Calculated properties

compound	space group	system	functional	remark	result	experiment
BTO (BaTiO₃)	C2/m, #12	(001)-oriented surface, slab thickness = 18.1 Å	HISS+SOC	-	E_vac − E_CBM 2.14 eV	BaTiO3 (P4mm): electron affinity = 3.82 eV
hexagonal tantalum disilicide	-	Au substituting for Ta (Au_Ta), with 11.1% gold	vdW-DF3-opt2	-	near-Fermi-level density of states (DOS, window half-width ≈ 0.4 eV) 0.309 states/eV per atom	-
Mg2RuPt9	P4/mmm	neutral Mg vacancy, 24-atom cell, from the pure elements	PET-OMAD-S (machine-learned potential)	-	E_form 3.15 eV	-
CsNbP₂O₈	C2/m, #12	neutral P self-interstitial (Pᵢ), supercell of 36 atoms	DD-PBE0	-	calculated largest gap near E_F 2.920 eV; calculated occupied-unoccupied gap 2.010 eV; total magnetic moment per cell 1 μ_B; max. atomic spin moment m_s 0.515 μ_B	-
Ca₂Mn₃NiAs₄	P4̄m2, #115	-	DFT (r2SCAN)	-	magnetic moment 1.28 Bohr magnetons per atom	-
Mn₃ReO₆	P2₁/c, #14	(010)-oriented surface, slab thickness = 5.2 Å	DFT (r2SCAN)	not the ground state	⟨d_NN⟩ 1.883 angstrom; film thickness (nucleus to nucleus) 6.374 angstrom; minimum atomic pair distance r_min 1.689 angstrom	-
Sr2RhGa	R3m	(11-20) surface, 10.7 Å film	vdW-DF-cx	-	work function 2.06 eV	-
Ca5Ag	P4/mmm	(110) surface, 10.6 Å film	DFT (r2SCAN)	-	⟨d_NN⟩ 3.440 angstrom; film thickness (nucleus to nucleus) 8.248 angstrom; minimum atomic pair distance r_min 3.033 angstrom	-
Nb₄AlC₂As	P6̄m2, #187	neutral As-site vacancy (V_As), supercell of 32 atoms	DFT (PBEsol)	-	near-Fermi-level density of states (DOS, window half-width ≈ 0.4 eV) 0.410 states/eV per atom	-
RbGdO₂	R3̄m, #166	(112̄0)-oriented surface, slab thickness = 3.5 Å	DFT (PBEsol)	-	surface formation energy 0.72 J m-2	-
Ba₂Pt₆GaAs	R3̄m, #166	-	DFT (r2SCAN)	-	near-Fermi-level density of states (DOS, window half-width ≈ 0.2 eV) 0.399 states/eV per atom	-
Y₃Ru₃Ga₈	C2/m, #12	Sc substituting for Y (Sc_Y) (16-fold site), 1/6 substitution	r2SCAN+SOC	-	near-Fermi-level density of states (DOS, window half-width ≈ 0.4 eV) 0.492 states/eV per atom	-
CsPo	P6₃/mmc, #194	-	DFT (r2SCAN)	-	E_form -0.93 eV atom⁻¹	-
L12 PdCu₃	-	As substituting for Cu (As_Cu), 1/24 substitution	hybrid DFT (HSE06)	-	near-Fermi-level density of states (DOS, window half-width ≈ 0.4 eV) 0.206 states/eV per atom	-
Fe4Pt2Pd	I4mm	-	DFT (PBEsol)	-	mean atomic volume 12.9 Å³/atom	-
MgCd₂ZnSe₄	P4̄2m, #111	neutral Cd self-interstitial (Cdᵢ), 32-atom host supercell, chemical potentials taken from the elemental phases	DFT (PBEsol)	-	E_form 2.16 eV	-
Zr₅Rh₂Pt	Fmmm, #69	neutral Pt-on-Zr antisite defect (Pt_Zr) (15-fold site), 32-atom host supercell, chemical potentials taken from the elemental phases	hybrid DFT (HSE06)	doubtful: it includes the strain energy of another functional's geometry	E_form -1.27 eV	-
K3NiO2	P41212	neutral O vacancy, 24-atom cell	M05-2X	-	calculated largest gap near E_F 3.586 eV; calculated occupied-unoccupied gap 3.586 eV; total magnetic moment per cell 4 μ_B; max. atomic spin moment m_s 1.044 μ_B	-
K₂MgGeS₄	C2, #5	(100)-oriented surface, slab thickness = 7.1 Å	hybrid DFT (HSE06)	-	E_vac − E_CBM 1.48 eV	-
BaSr₃Zn₈Al₂Sn₆	Fmm2, #42	-	DFT (r2SCAN)	doubtful	near-Fermi-level density of states (DOS, window half-width ≈ 0.4 eV) 0.209 states/eV per atom	-
FePt2Zn	P4/mmm	-	DFT (r2SCAN)	-	near-Fermi-level density of states (DOS, window half-width ≈ 0.4 eV) 0.425 states/eV per atom; spin polarization near E_F -45.94 %; max. atomic spin moment m_s 3.348 μ_B	-
Ba4Ag2Ga	R-3m	Pt substituting for Ag, 1 in 8	r2SCAN+SOC	doubtful: it includes the strain energy of another functional's geometry	ΔE_sub -1.07 eV	-
LaCrS₃	Pnma, #62	(010)-oriented surface, slab thickness = 7.5 Å	DFT (r2SCAN)	-	E_vac − E_CBM 5.00 eV	-
MgYAu₂	Fm3̄m, #225	In substituting for Au (In_Au), 1/16 substitution	DFT (PBEsol)	-	near-Fermi-level density of states (DOS, window half-width ≈ 0.4 eV) 0.509 states/eV per atom	-
Ba2La4Sb3O2	I4/mmm	neutral O interstitial, 33-atom cell	r2SCAN+D3(BJ)	-	near-Fermi-level density of states (DOS, window half-width ≈ 0.4 eV) 0.334 states/eV per atom	-
Mg₅Au₆Ga	Immm, #71	(001)-oriented surface, slab thickness = 13.9 Å	DFT (r2SCAN)	-	near-Fermi-level density of states (DOS, window half-width ≈ 0.2 eV) 0.282 states/eV per atom	-
orthorhombic platinum silicide	Pnma, #62	Mo substituting for Pt (Mo_Pt), 1/16 substitution	MACE-MPA-0 (machine-learned potential)	-	ΔE_sub 0.92 eV	-
SrNiAl₂	Cmcm, #63	Tl substituting for Al (Tl_Al), 1/16 substitution	DFT (PBEsol)	-	near-Fermi-level density of states (DOS, window half-width ≈ 0.4 eV) 0.518 states/eV per atom	-
HfCu4Al	F-43m	neutral Hf-on-Cu antisite, 48-atom cell, from the pure elements	DFT-LDA	doubtful: it includes the strain energy of another functional's geometry	E_form 1.16 eV	-
stannite-type Cu₂HgSnTe₄	-	vanadium substituting for Sn, 1/4 substitution	DFT (PBEsol)	doubtful: the moment doesn't fit the electron count, so bands are partly filled on this k-mesh	total magnetic moment per cell 0.898 μ_B; max. atomic spin moment m_s 1.399 μ_B	-
ZrCo₂Ni₄	I4/mmm, #139	(101)-oriented surface, slab thickness = 7.3 Å	DFT (PBEsol)	-	surface formation energy 2.61 J m-2	-
KGaSb₄	Pnma, #62	neutral K-site vacancy (V_K), supercell of 48 atoms	hybrid DFT (HSE06)	-	calculated largest gap near E_F 0.591 eV; calculated occupied-unoccupied gap 0.000 eV	-